Computed values

Compound & Space group & System & Method & Remark & Result \\
\hline
reaction of [Zn(H2O)6]²⁺ with CH3O3S⁻ in water to give [Zn(CH3O3S)(H2O)5]⁺ and H2O & - & ligand, in any protonation state: methanesulfonate & DLPNO-CCSD(T)/CBS//B3LYP-D4 plus ωB97M-V/SMD solvation with no outer waters & the same calculation in ωB97M-V/SMD missed its lab check; the method's mean absolute error on like measurements is 9.5 log units & log10 of the association constant at 25 °C 1.5 \\
scandium trialuminide & No. 221 & freestanding (110) thin film (t = 1.88 nm), 13-atomic-layer slab, Al termination on both surfaces, 300 K, current ∥ [1-10] & RPBE on rescaled r2SCAN geometries & not checked against measurements & G_ball/W 10.6 G₀/nm; area-normalized ballistic conductance 0.430 ×10¹⁵ S/m²; bulk-normalized ballistic conductance per area 0.766; conductivity relative to bulk at the same constant relaxation time 0.456 \\
elementary step CN* -> C* + N* on the Cu(111) surface & - & - & harmonic transition-state theory on r2SCAN+rVV10//rev-vdW-DF2 & the same calculation in rev-vdW-DF2 missed its lab check on barriers; the surface itself rearranges & log10 k_f(200 °C) in s⁻¹ -28.3; log10 k_f(300 °C) in s⁻¹ -21.4; log10 k_f(400 °C) in s⁻¹ -16.5 \\
MoOCl4 on Ru(0001) bearing a (2×2) quarter layer of O at hcp sites & - & adsorbed as the whole molecule, 0.99 per square nanometre & vdW-DF2 & at best metastable, as a reacted form is lower in r2SCAN+rVV10 & shortest adsorbate–surface Mo–O distance 2.12 Å \\
neutral N atom interacting with a neutral In atom in vacuum & - & lowest-energy electronic solution found, classical scattering integral over the repulsive part of the pair potential, energy as E_CM & scalar-relativistic r2SCAN & not checked against measurements & cross section for momentum transfer at an energy of 100 eV 2.79 Å²; cross section for momentum transfer at an energy of 300 eV 1.63 Å²; cross section for momentum transfer at an energy of 1000 eV 0.812 Å²; cross section for momentum transfer at an energy of 3000 eV 0.362 Å² \\
perovskite CaTiO3 with 1 Ti replaced by Ge in a supercell of 8 formula units & - & space group P-1, zero stress & r2SCAN+rVV10 & not checked against measurements & CN_eff(Ti) 6; maximum deviation of titanium from its ideal crystallographic position 0.00 Å; average length of the bonds to germanium 1.908 Å; smallest nearest-neighbor distance around Ge 1.902 Å; CN_eff(Ge) 6; maximum deviation of germanium from its ideal crystallographic position 0.00 Å \\
interstitial H in amorphous In-Ga-Zn-O with an In:Ga:Zn atomic ratio of 1:3:2 & - & - & HISS + transition-state theory with r2SCAN prefactors & a learned potential made the glass; the activation energy is too high, to judge by measurements & SD over samples of the activation energy for defect diffusion (charge +1, 100–400 °C) 0.23 eV \\
diamond cubic Si & Fd-3m & As on Si's site, charge +1, no free-carrier scattering, 1e20 defects/cm³ & HSE06 (partly with r2SCAN force constants) + T-matrix and Boltzmann transport & the same calculation in r2SCAN missed its lab check on dopants that give free carriers & defect contribution to the mean phonon scattering rate at 1 THz 0.079 ns⁻¹; defect contribution to the mean phonon scattering rate at 1.5 THz 0.47 ns⁻¹; defect contribution to the mean phonon scattering rate at 2 THz 2.0 ns⁻¹; defect contribution to the mean phonon scattering rate at 3 THz 35 ns⁻¹; defect contribution to the mean phonon scattering rate at 4 THz 80 ns⁻¹; defect contribution to the mean phonon scattering rate at 6 THz 40 ns⁻¹ \\